DFT results

compound & system & functional & remark & result \\
\hline
amorphous In-Ga oxide (In:Ga = 2:1) & O atom (bonded to 3 In and 1 Ga; to 2 In and 1 Ga without the defect; 3.09 Å from the defect) at an O vacancy holding one H (charge +1; as H on metal; the missing O was bonded to 1 In and 2 Ga; nearest metals In at 1.6 Å, Ga at 1.9 Å, Ga at 3.2 Å, In at 3.2 Å and Ga at 3.3 Å) & HSE06 on r2SCAN geometries & such values missed their lab check; a learned potential made the glass; includes a lasting rearrangement of the glass & ¹⁷O C_Q 2.66 MHz \\
a-In–Ga–Zn–O with cation ratio In:Ga:Zn = 10:1:1 & O atom (bonded to 3 In; 3.60 Å from the defect) at an O vacancy (charge +2; the missing O was bonded to 2 In and 1 Ga; nearest metals Ga at 2.1 Å, In at 2.4 Å, In at 2.4 Å, Zn at 2.9 Å and In at 3.5 Å) & HSE06 on r2SCAN geometries & such values missed their lab check; a learned potential made the glass & ¹⁷O C_Q 2.79 MHz \\
indium zinc oxide (amorphous, 2 In per 1 Zn) & O atom (bonded to 2 In and 2 Zn; to 1 In and 3 Zn without the defect; 2.98 Å from the defect) at interstitial H (charge -1; as H on metal; nearest metals Zn at 1.6 Å, Zn at 1.7 Å, In at 2.9 Å, In at 3.3 Å and Zn at 3.6 Å) & LAK on r2SCAN geometries & such values missed their lab check; a learned potential made the glass; usually not the lowest form at this charge; includes a lasting rearrangement of the glass; the sign means little, as η is near 1 & ¹⁷O C_Q -1.76 MHz \\
a-Ga$_{2}$O$_{3}$ & O atom (bonded to 3 Ga; 3.17 Å from the defect) at an O vacancy holding two H (charge +2; as one H on metal and a hydroxyl; the missing O was bonded to 3 Ga; nearest metals Ga at 1.8 Å, Ga at 1.8 Å, Ga at 2.3 Å, Ga at 2.9 Å and Ga at 3.3 Å) & r²SCAN & such values missed their lab check; a learned potential made the glass & ¹⁷O C_Q 5.61 MHz; EFG asymmetry parameter η 0.33 \\
gallium zinc oxide (amorphous, 1 Ga per 2 Zn) & O atom (bonded to 3 Ga; 3.01 Å from the defect) at an O vacancy (charge +2; the missing O was bonded to 2 Ga and 2 Zn; nearest metals Zn at 2.1 Å, Ga at 2.5 Å, Ga at 2.6 Å, Ga at 2.6 Å and Zn at 2.7 Å) & HSE06 on r2SCAN geometries & such values missed their lab check; a learned potential made the glass & ¹⁷O C_Q -5.53 MHz \\
indium gallium oxide (amorphous, 3 In per 1 Ga) & O atom (bonded to 4 In; 3.48 Å from the defect) at interstitial H (charge +1; as a hydroxyl; nearest metals Ga at 2.2 Å, In at 2.6 Å, In at 3.0 Å, Ga at 3.1 Å and In at 3.2 Å) & r²SCAN & such values missed their lab check; a learned potential made the glass & ¹⁷O C_Q -2.01 MHz; EFG asymmetry parameter η 0.78 \\
indium zinc oxide (amorphous, 1 In per 3 Zn) & O atom (bonded to 1 In and 3 Zn; 2.86 Å from the defect) at an O vacancy holding one H (charge +1; as H on metal; the missing O was bonded to 1 In and 3 Zn; nearest metals Zn at 1.8 Å, In at 2.1 Å, Zn at 2.5 Å, Zn at 2.6 Å and Zn at 2.9 Å) & r²SCAN & such values missed their lab check; a learned potential made the glass & ¹⁷O C_Q 3.49 MHz; EFG asymmetry parameter η 0.06 \\
a-In–Ga–Zn–O with cation ratio In:Ga:Zn = 1:3:6 & O atom (bonded to 1 Ga and 2 Zn; 2.74 Å from the defect) at interstitial H (charge +1; as a hydroxyl; nearest metals Zn at 2.3 Å, Ga at 2.5 Å, Ga at 2.6 Å, Zn at 2.7 Å and Ga at 3.1 Å) & HSE06 on r2SCAN geometries & such values missed their lab check; a learned potential made the glass & ¹⁷O C_Q 5.23 MHz \\
a-InGaZnO$_{4}$ obtained at a quenching rate of 3 K ps⁻¹ & O atom (bonded to 1 In and 2 Ga; 3.35 Å from the defect) at an O vacancy (charge +2; the missing O was bonded to 1 In, 1 Ga and 1 Zn; nearest metals In at 2.1 Å, Ga at 2.4 Å, Zn at 2.7 Å, Ga at 3.6 Å and Ga at 3.7 Å) & r²SCAN & such values missed their lab check; a learned potential made the glass; includes a lasting rearrangement of the glass & ¹⁷O C_Q 4.70 MHz; EFG asymmetry parameter η 0.74 \\
indium zinc oxide (amorphous, 1 In per 2 Zn) & O atom (bonded to 2 In and 1 Zn at 1.91 to 2.10 Å), defect-free, quenched sample 5 & HSE06 on r2SCAN geometries & such values missed their lab check; a learned potential made the glass & ¹⁷O C_Q 5.13 MHz \\
indium zinc oxide (amorphous, 1 In per 5 Zn) & O atom (bonded to 1 In and 3 Zn at 1.93 to 2.43 Å), defect-free, quenched sample 4 & r²SCAN & such values missed their lab check; a learned potential made the glass & ¹⁷O C_Q 2.58 MHz; EFG asymmetry parameter η 0.77 \\
amorphous In-Ga-Zn oxide (In:Ga:Zn = 2:1:3) & O atom (bonded to 2 In and 2 Zn; 2.84 Å from the defect) at an O vacancy holding two H (charge +2; as one H on metal and a hydroxyl; the missing O was bonded to 4 In; nearest metals In at 2.2 Å, In at 2.2 Å, In at 2.5 Å, Zn at 3.0 Å and In at 3.1 Å) & HSE06 on r2SCAN geometries & such values missed their lab check; a learned potential made the glass; includes a lasting rearrangement of the glass & ¹⁷O C_Q 1.97 MHz \\
indium zinc oxide (amorphous, 1 In per 1 Zn) & O atom (bonded to 3 In; 3.24 Å from the defect) at an O vacancy (charge 0; the missing O was bonded to 4 In; nearest metals In at 1.4 Å, In at 2.0 Å, In at 2.4 Å, In at 2.5 Å and Zn at 3.3 Å) & r²SCAN & such values missed their lab check; a learned potential made the glass & ¹⁷O C_Q 4.00 MHz; EFG asymmetry parameter η 0.29 \\
gallium zinc oxide (amorphous, 1 Ga per 1 Zn) & O atom (bonded to 1 Ga and 2 Zn; 2.75 Å from the defect) at an O vacancy (charge 0; the missing O was bonded to 2 Ga and 1 Zn; nearest metals Ga at 1.2 Å, Ga at 1.7 Å, Zn at 2.7 Å, Ga at 3.1 Å and Zn at 3.3 Å) & r²SCAN & such values missed their lab check; a learned potential made the glass; the sign means little, as η is near 1 & ¹⁷O C_Q 3.60 MHz; EFG asymmetry parameter η 0.96 \\
a-In–Ga–Zn–O with cation ratio In:Ga:Zn = 3:2:1 & O atom (bonded to 4 In; 2.48 Å from the defect) at an O vacancy (charge +2; the missing O was bonded to 4 In; nearest metals In at 2.2 Å, In at 2.4 Å, In at 2.5 Å, In at 2.5 Å and In at 3.0 Å) & r²SCAN & such values missed their lab check; a learned potential made the glass & ¹⁷O C_Q -3.07 MHz; EFG asymmetry parameter η 0.54 \\
amorphous In-Ga-Zn oxide (In:Ga:Zn = 1:4:1) & O atom (bonded to 1 In and 2 Ga at 1.87 to 2.06 Å), defect-free, quenched sample 4 & HSE06 on r2SCAN geometries & such values missed their lab check; a learned potential made the glass & ¹⁷O C_Q 4.28 MHz \\